At the DFT (PBEsol) level, Pb₂Co₂Ir₂FeMn (P4̄m2, No. 115) shows a V/N of 15.0 Å³/atom.